Calculated properties

phonons alone in r2SCAN, at 300 K gives Sc<sub>3</sub>TiN<sub>4</sub> in Cmmm, no. 65 a conduction-electron mean free path at 300 K calculated with r2SCAN plus any correction for spin-orbit interaction of 11.8 nm and an electron-phonon resistivity ρ<sub>e</sub>-ph at T = 300 K of 14.89 uOhm cm.

phonons alone in r2SCAN, at 300 K gives Zr<sub>2</sub>Ge in I4/mcm, no. 140 a conduction-electron mean free path at 300 K calculated with r2SCAN plus any correction for spin-orbit interaction of 8.9 nm and a ρ<sub>ph</sub>(300 K) from r2SCAN with any SOC correction of 21.37 uOhm cm.

the Boltzmann equation for a metal (on r2SCAN's electron-phonon coupling, with PBEsol's spin-orbit correction) gives Sc<sub>3</sub>BiSb<sub>2</sub> in P6<sub>3</sub>/mmc, no. 194 a conduction-electron mean free path at 300 K calculated with r2SCAN plus any correction for spin-orbit interaction of 17.5 nm, an electron-phonon resistivity ρ<sub>e</sub>-ph at T = 300 K of 29.75 uOhm cm, an electrical resistivity of a square nanowire 8 nm wide at 300 K (r2SCAN, with any SOC correction) of 64.0 uOhm cm, an electron Drude lifetime τ<sub>D</sub> at T = 300 K from r2SCAN, with spin–orbit correction if any of 32.8 fs, a ρ<sub>max</sub>/ρ<sub>min</sub> over directions (r2SCAN, SOC-corrected where applicable) of 2.12 and a minimum over directions of the phonon-limited resistivity ρ at 300 K (r2SCAN, with SOC correction if any) of 24.52 uOhm cm.

phonons alone in r2SCAN, at 300 K gives Ti<sub>3</sub>GaO in Cmcm, no. 63 a conduction-electron mean free path at 300 K calculated with r2SCAN plus any correction for spin-orbit interaction of 2.8 nm and a ρ<sub>ph</sub>(300 K) from r2SCAN with any SOC correction of 54.62 uOhm cm.

the Boltzmann equation for a metal (on r2SCAN's electron-phonon coupling, with PBEsol's spin-orbit correction) predicts that PtHg in P4/mmm, no. 123 has a conduction-electron mean free path at 300 K calculated with r2SCAN plus any correction for spin-orbit interaction of 24.8 nm, a ρ<sub>ph</sub>(300 K) from r2SCAN with any SOC correction of 5.29 uOhm cm, an electrical resistivity of a square nanowire 8 nm wide at 300 K (r2SCAN, with any SOC correction) of 15.9 uOhm cm, an electron Drude lifetime τ<sub>D</sub> at T = 300 K from r2SCAN, with spin–orbit correction if any of 21.1 fs, a resistivity anisotropy ρ<sub>max</sub>/ρ<sub>min</sub> of 2.07 and a phonon contribution to the resistivity at T = 300 K along the best-conducting axis of 3.46 uOhm cm.

phonons alone in r2SCAN, at 300 K predicts that Ti<sub>2</sub>AlC in R-3m, no. 166 has a conduction-electron mean free path at 300 K calculated with r2SCAN plus any correction for spin-orbit interaction of 12.9 nm and a ρ<sub>ph</sub>(300 K) from r2SCAN with any SOC correction of 14.45 uOhm cm.

the Boltzmann equation for a metal (on r2SCAN's electron-phonon coupling, with PBEsol's spin-orbit correction) predicts that Sc<sub>4</sub>AsTe<sub>3</sub> in Cmmm, no. 65 has a conduction-electron mean free path at 300 K calculated with r2SCAN plus any correction for spin-orbit interaction of 5.4 nm, a ρ<sub>ph</sub>(300 K) from r2SCAN with any SOC correction of 46.13 uOhm cm, an electrical resistivity of a square nanowire 8 nm wide at 300 K (r2SCAN, with any SOC correction) of 58.8 uOhm cm, an electron Drude lifetime τ<sub>D</sub> at T = 300 K from r2SCAN, with spin–orbit correction if any of 12.2 fs, a resistivity anisotropy ρ<sub>max</sub>/ρ<sub>min</sub> of 1.66 and a phonon contribution to the resistivity at T = 300 K along the best-conducting axis of 38.18 uOhm cm.

phonons alone in r2SCAN, at 300 K gives ScZr<sub>2</sub>C<sub>3</sub> in C2/m, no. 12 a conduction-electron mean free path at 300 K calculated with r2SCAN plus any correction for spin-orbit interaction of 4.4 nm and an electron-phonon resistivity ρ<sub>e</sub>-ph at T = 300 K of 81.94 uOhm cm.

phonons alone in r2SCAN, at 300 K gives TiNb<sub>2</sub>AlB<sub>8</sub> in P6/mmm, no. 191 a conduction-electron mean free path at 300 K calculated with r2SCAN plus any correction for spin-orbit interaction of 11.9 nm and an electron-phonon resistivity ρ<sub>e</sub>-ph at T = 300 K of 11.95 uOhm cm.

phonons alone in r2SCAN, at 300 K predicts that Ca<sub>4</sub>Sc<sub>3</sub>N<sub>5</sub> in P-3m1, no. 164 has a conduction-electron mean free path at 300 K calculated with r2SCAN plus any correction for spin-orbit interaction of 86.3 nm and a ρ<sub>ph</sub>(300 K) from r2SCAN with any SOC correction of 5.78 uOhm cm.

phonons alone in r2SCAN, at 300 K gives Ca<sub>2</sub>ScO<sub>3</sub> in Immm, no. 71 a conduction-electron mean free path at 300 K calculated with r2SCAN plus any correction for spin-orbit interaction of 6.9 nm and a ρ<sub>ph</sub>(300 K) from r2SCAN with any SOC correction of 23.78 uOhm cm.

phonons alone in r2SCAN, at 300 K gives β-Ca a conduction-electron mean free path at 300 K calculated with r2SCAN plus any correction for spin-orbit interaction of 15.7 nm and a ρ<sub>ph</sub>(300 K) from r2SCAN with any SOC correction of 9.06 uOhm cm.

phonons alone in r2SCAN, at 300 K gives La<sub>2</sub>Pd<sub>4</sub>Al<sub>5</sub> in Fmmm, no. 69 a conduction-electron mean free path at 300 K calculated with r2SCAN plus any correction for spin-orbit interaction of 6.6 nm and an electron-phonon resistivity ρ<sub>e</sub>-ph at T = 300 K of 32.63 uOhm cm.

phonons alone in r2SCAN, at 300 K predicts that Mo<sub>2</sub>RuAl<sub>4</sub>B<sub>2</sub> in Pmmm, no. 47 has a conduction-electron mean free path at 300 K calculated with r2SCAN plus any correction for spin-orbit interaction of 14.3 nm and a ρ<sub>ph</sub>(300 K) from r2SCAN with any SOC correction of 16.21 uOhm cm.

the Boltzmann equation for a metal (on r2SCAN's electron-phonon coupling, with PBEsol's spin-orbit correction) gives Bi<sub>3</sub>Te<sub>4</sub> in R-3m, no. 166 a conduction-electron mean free path at 300 K calculated with r2SCAN plus any correction for spin-orbit interaction of 1.7 nm, a ρ<sub>ph</sub>(300 K) from r2SCAN with any SOC correction of 198.60 uOhm cm, an electrical resistivity of a square nanowire 8 nm wide at 300 K (r2SCAN, with any SOC correction) of 183.3 uOhm cm, an electron Drude lifetime τ<sub>D</sub> at T = 300 K from r2SCAN, with spin–orbit correction if any of 3.2 fs, a resistivity anisotropy ρ<sub>max</sub>/ρ<sub>min</sub> of 2.03 and a phonon contribution to the resistivity at T = 300 K along the best-conducting axis of 164.93 uOhm cm.

the Boltzmann equation for a metal (on r2SCAN's electron-phonon coupling, with PBEsol's spin-orbit correction) predicts that BiIn3Te4 in I4/mmm has a conduction-electron mean free path at 300 K calculated with r2SCAN plus any correction for spin-orbit interaction of 2.6 nm, a ρ<sub>ph</sub>(300 K) from r2SCAN with any SOC correction of 74.96 uOhm cm, an electrical resistivity of a square nanowire 8 nm wide at 300 K (r2SCAN, with any SOC correction) of 84.2 uOhm cm, an electron Drude lifetime τ<sub>D</sub> at T = 300 K from r2SCAN, with spin–orbit correction if any of 3.5 fs, a ρ<sub>max</sub>/ρ<sub>min</sub> over directions (r2SCAN, SOC-corrected where applicable) of 1.21 and a minimum over directions of the phonon-limited resistivity ρ at 300 K (r2SCAN, with SOC correction if any) of 66.34 uOhm cm.

phonons alone in r2SCAN, at 300 K predicts that Pd<sub>3</sub>S<sub>8</sub> in R-3, no. 148 has a conduction-electron mean free path at 300 K calculated with r2SCAN plus any correction for spin-orbit interaction of 4.9 nm and a ρ<sub>ph</sub>(300 K) from r2SCAN with any SOC correction of 42.71 uOhm cm.

phonons alone in r2SCAN, at 300 K predicts that Sc<sub>2</sub>TiB<sub>4</sub>N in R-3m, no. 166 has a conduction-electron mean free path at 300 K calculated with r2SCAN plus any correction for spin-orbit interaction of 16.0 nm and an electron-phonon resistivity ρ<sub>e</sub>-ph at T = 300 K of 14.70 uOhm cm.

the Boltzmann equation for a metal (on r2SCAN's electron-phonon coupling, with PBEsol's spin-orbit correction) gives Sc<sub>3</sub>HfN<sub>4</sub> in Cmmm, no. 65 a conduction-electron mean free path at 300 K calculated with r2SCAN plus any correction for spin-orbit interaction of 17.1 nm, an electron-phonon resistivity ρ<sub>e</sub>-ph at T = 300 K of 10.18 uOhm cm, an electrical resistivity of a square nanowire 8 nm wide at 300 K (r2SCAN, with any SOC correction) of 24.9 uOhm cm, an electron Drude lifetime τ<sub>D</sub> at T = 300 K from r2SCAN, with spin–orbit correction if any of 18.0 fs, a ρ<sub>max</sub>/ρ<sub>min</sub> over directions (r2SCAN, SOC-corrected where applicable) of 1.03 and a minimum over directions of the phonon-limited resistivity ρ at 300 K (r2SCAN, with SOC correction if any) of 10.08 uOhm cm.

phonons alone in r2SCAN, at 300 K predicts that Sc<sub>5</sub>GeSe<sub>5</sub> in C2/m, no. 12 has a conduction-electron mean free path at 300 K calculated with r2SCAN plus any correction for spin-orbit interaction of 12.2 nm and a ρ<sub>ph</sub>(300 K) from r2SCAN with any SOC correction of 28.40 uOhm cm.

phonons alone in r2SCAN, at 300 K gives Zr<sub>6</sub>CO<sub>2</sub> in P-31m, no. 162 a conduction-electron mean free path at 300 K calculated with r2SCAN plus any correction for spin-orbit interaction of 1.5 nm and an electron-phonon resistivity ρ<sub>e</sub>-ph at T = 300 K of 133.99 uOhm cm.

the Boltzmann equation for a metal (on r2SCAN's electron-phonon coupling, with PBEsol's spin-orbit correction) predicts that MgIr8Al7 in P4/mmm has a conduction-electron mean free path at 300 K calculated with r2SCAN plus any correction for spin-orbit interaction of 147.2 nm, a ρ<sub>ph</sub>(300 K) from r2SCAN with any SOC correction of 2.14 uOhm cm, an electrical resistivity of a square nanowire 8 nm wide at 300 K (r2SCAN, with any SOC correction) of 29.3 uOhm cm, an electron mean free time in the Drude model at 300 K of 124.7 fs, a ρ<sub>max</sub>/ρ<sub>min</sub> over directions (r2SCAN, SOC-corrected where applicable) of 1.18 and a minimum over directions of the phonon-limited resistivity ρ at 300 K (r2SCAN, with SOC correction if any) of 1.93 uOhm cm.